First-principles data

With rSCAN, we obtain for a (11-20) slab of alpha-LiAlO<sub>2</sub> (No. 166) (8.4 Å film) an electron affinity of 2.1 eV.

Calculations on a sheet of β-GaS (2 layers) with DFT (LDA) yield an electron affinity of 4.0 eV.

Calculations on the (001) surface of RbBiO2 (C2/c) (12.6 Å film) with DFT-PBEsol yield an electron affinity of 2.4 eV.

Calculations on a sheet of Ga2 Se1 Te1 with HSE06@PBE (remark: doubtful) yield an electron affinity of 3.3 eV.